{"formula": "third transition state in the aqueous cleavage of the Si-N bond of Si(NH2)2F-NHSiH3 (a cluster model of silicon nitride) by acid hydrolysis with H3O⁺", "case": "3 further explicit waters, etchant at 1 mol/L, associative path; at this point: 2 H transfers", "xc": "ωB97M-V/SMD//B3LYP-D4", "Wiberg bond index of the Si–N bond to the leaving group": 0.78, "charge of the central Si in Knizia's intrinsic atomic orbital scheme [e]": 1.82, "IAO partial charge of the leaving nitrogen atom [e]": -1.18}
{"formula": "amorphous In-Ga-Zn oxide (In:Ga:Zn = 1:1:2)", "case": "Zn atom (bonded to 4 O; 3.95 Å from the defect) at an O vacancy (charge 0; the missing O was bonded to 1 In, 1 Ga and 2 Zn; nearest metals Zn at 1.6 Å, In at 1.9 Å, Zn at 2.3 Å, Ga at 2.5 Å and Zn at 3.2 Å)", "xc": "DFT-r2SCAN", "remark": "not checked against measurements; a learned potential made the glass; it may ionize in a larger cell; includes a lasting rearrangement of the glass; with the core hole its sign may differ", "ΔEB(Zn 1s, initial state) with respect to the pristine-film Zn average [eV]": 0.42, "Zn 1s binding energy shift in the initial-state approximation, relative to the same atom without the defect [eV]": -0.14}
{"formula": "amorphous Ga-Zn mixed oxide with a molar Ga-to-Zn ratio of 5:1", "case": "O atom (bonded to 3 Ga; 3.05 Å from the defect) (the lower in coupling of 2 such) at an O vacancy holding one H (charge +1; as H on metal; the missing O was bonded to 2 Ga and 2 Zn; nearest metals Ga at 1.9 Å, Zn at 2.0 Å, Zn at 2.3 Å, Ga at 2.4 Å and Ga at 3.2 Å)", "xc": "HSE06 on r2SCAN geometries", "remark": "such values missed their lab check; a learned potential made the glass; the sign means little, as η is near 1", "¹⁷O quadrupole coupling constant (C_Q) [MHz]": -5.67}
{"formula": "Ge", "sg": "Fd-3m", "case": "under a constant hydrostatic tension of 2 GPa", "xc": "DFT-r2SCAN", "a-axis lattice constant [angstrom]": 5.739}
{"formula": "4H-SiC", "case": "N_i-C_i, 4H polytype, charge 0, spin 1/2, about C1 symmetry, nucleus: C with 2 C at 1.43 to 1.50 Å and 1 Si at 1.72 Å, part of the defect and with the most spin", "xc": "DFT-HSE06", "remark": "this charge is never the stable one", "carbon-13 contact hyperfine coupling [MHz]": 55.5, "axial component b of the carbon-13 hyperfine tensor (A∥ = a + 2b) [MHz]": 50.6, "atomic spin population (Voronoi partitioning) [electrons]": 0.505, "s-orbital spin population in the atom's PAW sphere [electrons]": 0.017, "p contribution to the site's PAW-sphere spin magnetisation [electrons]": 0.275}
{"formula": "B- and P-doped silica glass with B:P:Si = 3:2:14 (simulated as Si28B6P4O75)", "case": "one NH3 molecule, site of lowest insertion energy in one supercell, nearest atom of the unperturbed glass 2.2 Å from its center, tightest contact N–B 1.69 Å, thermal motion neglected", "xc": "r2SCAN+rVV10", "remark": "the glass is a bond-switching model; a structure isn't fully relaxed", "7th highest harmonic vibrational wavenumber of the guest in the rigid glass [cm-1]": 830, "8th highest harmonic vibrational wavenumber of the guest in the rigid glass [cm-1]": 820, "9th highest harmonic vibrational wavenumber of the guest in the rigid glass [cm-1]": 440, "10th highest harmonic vibrational wavenumber of the guest in the rigid glass [cm-1]": 290, "11th highest harmonic vibrational wavenumber of the guest in the rigid glass [cm-1]": 250, "12th highest harmonic vibrational wavenumber of the guest in the rigid glass [cm-1]": 220}
{"formula": "Sn substituting for Si at the (112)[1-10] symmetric tilt grain boundary in C11b MoSi2", "case": "1.22 solute atoms per nm²", "xc": "r2SCAN + Landauer transport", "remark": "this method missed its lab check on pure metals' clean boundaries; may not be converged; sensitive to the cell, as the crystal has few channels", "ΔγGB (specific resistance change from the clean GB) [fΩ m²]": -3.8, "ASR (area-specific resistance) [fΩ m²]": 11.1, "mean electron reflectivity [%]": 58.9, "specific Landauer conductance (per unit area) [×10¹⁵ S/m²]": 0.05329}
{"formula": "the reaction TaCp(NH)(CO)* → TaCp(CO)* + NH* on N-terminated ε-TaN(10-11)", "xc": "RPBE//rev-vdW-DF2", "remark": "the saddle has no imaginary mode on a rigid slab; the barrier may be too low, as DFT didn't follow the whole path", "activation barrier relative to the adsorbed reactant [eV]": 0.32}